Calculations on an isolated neutral H–Ca atom pair (lowest electronic state found, relative to the separate atoms) with scalar-relativistic CCSD(T) (remark: not checked against measurements; less sure, as one determinant describes the pair poorly) yield a pair potential V(r) at r = 0.8 Å of 17.88 eV.

Calculations on the WCl5···Si(NH2)4 reactant complex on the gas-phase pathway to W(NH2)Cl4 + SiCl(NH2)3 (doublet; second reactant: a molecular model of an amino group; surface modeled: silicon nitride) with ωB97M-V//ωB97X-D3(BJ) (remark: not checked against measurements; strong spin-orbit coupling is left out) yield a ΔH(298 K) relative to separated reactants of -126.7 kJ mol⁻¹.

Calculations on a free-standing (001) film of 6 cation layers cut from tetragonal (P42/nmc) HfO2 (indexed on a 3.6 × 3.6 × 5.2 Å cell, with 1 × (O replaced by 2 Cl) on each face per 25 Å² cell) with HSE06 on r2SCAN+rVV10 geometries (remark: not checked against measurements; the film left that phase as it relaxed, and what it became depends on the search) yield an excess energy normalised to surface area, averaged over both sides, taking the crystal and free HCl and H2O at 0 K as zero of 0.628 J m⁻², an energy with respect to the bulk monoclinic (P21/c) phase and isolated HCl and H2O molecules at 0 K of 320.7 meV per cation, a substitution energy per O replaced with 2 Cl, relative to the clean slab, with HCl as reactant and H2O as by-product (negative if exothermic) of -1.113 eV and a vacuum-level difference ΔE_vac between the two sides (absolute value) of 1.19 eV.

With DFT-r2SCAN, we obtain for an O atom (bonded to 4 In; 2.95 Å from the defect) at an O vacancy holding one H (charge -1; as H on metal; the missing O was bonded to 3 In and 1 Zn; nearest metals Zn at 1.6 Å, In at 2.1 Å, In at 2.2 Å, In at 3.6 Å and In at 3.7 Å) in a-In–Ga–Zn–O with cation ratio In:Ga:Zn = 4:1:1 (remark: such values missed their lab check; a learned potential made the glass; it may ionize in a larger cell; metals trap two of the electrons, and in HSE06 such forms are almost never as stable as charge +1; includes a lasting rearrangement of the glass) a ¹⁷O quadrupole coupling C_Q (eQV_zz/h) of -1.68 MHz and an electric-field-gradient (EFG) asymmetry η of 0.83.

With RPBE, we obtain for interstitial H at the metastable form of the coincidence interface of C54 TiSi2(001) with N-terminated wurtzite AlN(000-1) (one solute atom per 0.79 nm², matched at 4:9 surface cells, rotated by 0.1°, AlN strained by 2.5% and 1.9%, with a the shortest axis and c the longest) (remark: not checked against measurements; an idealized interface, with no sites tried inside the AlN; the clean interface may be only metastable) a ΔE_seg for the preferred segregation site, vs an interstitial site in bulk TiSi2 (<0 = bound) of -0.84 eV.

Calculations on the breaking of the silicon-silicon bond in SiH(SiH3)2-SiH3 (a molecular model of silicon) by the NH2O⁻ ion in water (3 further explicit waters, etchant at 1 mol/L, associative path) with ωB97M-V/C-PCM//B3LYP-D4 (remark: this method missed its lab check) yield a largest free energy barrier at 25 °C measured from the reactants or any preceding minimum of 55.7 kJ mol⁻¹ and a lg(k/s⁻¹) per bond from Eyring theory at 25 °C and c(etchant) = 1 mol/L of 3.0.

Calculations on SiH2F2* → SiHF2* + H* on Rh(211) with rev-vdW-DF2 (remark: this method missed its lab check; it probably has a faster way to split; no saddle, as the path falls straight to the products; a reactant or product has no intact minimum; further bonds break past the saddle) yield a maximum energy along the proposed reaction path, relative to the gas-phase reactant of -2.44 eV.

With HSE06 ΔSCF on r2SCAN+rVV10 geometries, we obtain for a C atom (in a molecule with no bond to the surface; bonded to H, 2 C and Ru; one of 4 alike) of intact adsorbed tricarbonyl(1,3-cyclohexadiene)ruthenium on am-SiO2 with a surface OH concentration of 4.1 per nm² (coverage 0.69 per nm²) (remark: its lab check passed, but had no case like this; one small patch, and a learned potential made the glass; the surface is metastable, as it has a lower form) an E_B(C 1s) (adsorbate-free surface E_vac = 0, calibrated to one experimental line) of 289.78 eV.

With HISS, we obtain for interstitial-type O defect near the boundary of non-crystalline HfO2 on non-crystalline In3GaZn2O8 (2.8 Å into the amorphous HfO2 from interface 1, bonded to 3 Hf + 1 O at charge +2, bonded to 3 Hf at charge -2, Fermi level at the VBM of amorphous In3GaZn2O8, against O2 molecules) (remark: one site in one model; the defect moves or rebonds away from this site; a charge may be bound only by the small cell; not checked against measurements) a ΔE_f, charge state +1 of 0.72 eV.

With DFT-r2SCAN, we obtain for the 96 O atoms in InGaZnO4 in the amorphous state (defect-free, quenched sample 4) (remark: not checked against measurements; a learned potential made the glass) a site-to-site standard deviation of the initial-state oxygen 1s core-level shift of 0.39 eV, a most negative deviation of the initial-state oxygen 1s binding energy from its mean of -0.88 eV and a maximum ΔE_B(O 1s) (initial-state, relative to the atoms' mean) of 1.13 eV.

Calculations on the gas-phase dissociative electron attachment e⁻ + IrCp(C2H4)(CO) → IrCp(C2H4)⁻ + CO with PBE0-D3(BJ)//ωB97X-D3(BJ) (remark: not checked against measurements) yield a thermodynamic threshold (T = 0 K) of 1.95 eV.

Calculations on the ionizing collision of an electron with a free CoOI2 molecule producing CoI2 + O⁺ + 2e with B2GP-PLYP-D3(BJ)//ωB97X-D3(BJ) (remark: not checked against measurements; a ground state's spin is unsure) yield a thermodynamic threshold (T = 0 K) of 15.78 eV.

Calculations on PEt3 adsorbed on hydroxylated α-Al2O3(0001), with 15.3 bridging OH per nm² (coverage 0.73 per nm², intact) with r2SCAN+rVV10 yield an adsorption-induced deformation energy of the surface of 0.05 eV, an adsorbate deformation energy of 0.01 eV, an interaction term of the adsorption energy, with adsorbate and surface in their deformed geometries of -0.83 eV and an E_ads,nl (nonlocal dispersion part of the adsorption energy) of -0.41 eV.

With rev-vdW-DF2, we obtain for Hf in place of one Si atom 1.5 Å below the Si-terminated CoSi2(111) surface a vertical position of Hf above the clean surface's outermost atoms of -1.21 angstrom, a displacement Δr of Hf from its nominal lattice site of 0.26 angstrom, a d_min(Hf–Co) of 2.44 angstrom, a d_min(Hf–Si) of 2.66 angstrom, a q_Bader(Hf) of 1.35 e and a greatest distance moved by a host atom of 0.44 angstrom.

With CCSD(T)//ωB97X-D3(BJ), we obtain for the gas-phase dissociative ionization e⁻ + AlH2(NEtMe) → AlH(NEtMe) + H⁺ + 2 e⁻ (remark: not checked against measurements) a thermodynamic threshold (T = 0 K) of 17.27 eV.

With harmonic transition-state theory on rev-vdW-DF2, we obtain for SiHOH* → SiOH* + H* on Mo(111) (remark: this method missed its lab check on barriers) a log10 k_fwd (s⁻¹) at 200 °C of 12.0, a log10 k_fwd (s⁻¹) at 300 °C of 12.2, a log10 k_fwd (s⁻¹) at 400 °C of 12.3 and a log10 of the site-normalized backward rate constant in s⁻¹ at unit coverages, 300 °C of 9.5.

Calculations on rutile-phase TiO2 containing 1 Al and 1 Ta in place of Ti atoms per 8 formula units (lowest arrangement found, (001) film at 0% biaxial strain, space group Cm) with r2SCAN+rVV10 (remark: not checked against measurements) yield a ⟨Ti–X⟩ bond length of 1.950 angstrom, a minimum first-shell bond length R_min of Ti of 1.829 angstrom, an ECN of Ti of 5.8, a maximum Ti displacement from the ideal position of 0.16 angstrom, a ⟨Al–X⟩ bond length of 1.919 angstrom and a minimum first-shell bond length R_min of Al of 1.889 angstrom.

With rev-vdW-DF2//r2SCAN+rVV10, we obtain for the removal of one surface atom as AlCl(g) on initially clean Al(110) after adsorption of 17.8 Cl atoms per nm² (0.90 nm² cell) (remark: not checked against measurements; a rebuilt layer, which a real surface needn't reach; an upper bound) a minimum removal energy over the sites sampled, any ligands coming from the surface of 2.30 eV.

Calculations on the gas-phase reaction BMe2(OMe) → BHMe2 + HCHO with PBE0-D3(BJ) (remark: not checked against measurements) yield a single-step enthalpy barrier at 298 K of 248.1 kJ mol⁻¹ and a one-step activation entropy at 298 K and 1 bar of -6 J/(mol K).

With r2SCAN with HSE06 band edges, we obtain for arsenic incorporated on the magnesium sublattice (AsMg) in rutile MgF2 (remark: the host's gap may be too narrow) a (+/0) charge transition level above the VBM of 6.08 eV, a (+/0) charge transition level below the CBM of 3.38 eV, a (0/-) charge transition level above the VBM of 7.51 eV, a (0/-) charge transition level below the CBM of 1.95 eV, a (-/2-) charge transition level above the VBM of 8.14 eV and a (-/2-) charge transition level below the CBM of 1.33 eV.

With r2SCAN on r2SCAN+rVV10 geometries, we obtain for a C atom (in CHO2; bonded to H and 2 O) of reacted HCOOH (split into CHO2 (on Zr) and H (on O)) on surface-hydroxylated m-ZrO2(-111) (4.5 OH_br/nm²) (coverage 0.75 per nm²) (remark: other products may be lower; less sure, as electrons probably drifted into a level that the hole pulls down) a net Bader charge of the core-ionized carbon atom, core-hole charge included of 0.51 e and an increase in the adsorbate's Bader electron population with the core hole (an overestimate of the charge transfer) of 0.35.

Calculations on the removal of one surface atom as MgCl2(g) on previously adsorbate-free (100) face of MgO loaded with 5.7 HCl per square nanometer (1.41 nm² cell) with RPBE//r2SCAN+rVV10 (remark: not checked against measurements; a rebuilt layer, which a real surface needn't reach; an upper bound) yield a minimum removal energy over the sites sampled, any ligands coming from the surface of 1.54 eV.

Calculations on gaseous SnHEt3 (name: triethylhydridotin) with ωB97X-D3(BJ) yield a ZPE of 5.526 eV.

Calculations on V_Si-mediated P_Si diffusion in C54 TiSi2 [No. 70] (path: the lowest for long-range travel along one line) with RPBE (remark: a rival form or path lies close; not checked against measurements) yield a lowest eigenvalue of the saddle-point elastic dipole tensor relative to the orientation-averaged ground state (positive for lattice expansion) of -2.4 eV, an intermediate principal value of the saddle-point elastic dipole tensor relative to the orientation-averaged ground state (positive = expansive) of 2.0 eV and a max. principal value of the migration dipole tensor, transition state minus orientational average of the ground state (> 0 for expansion) of 5.6 eV.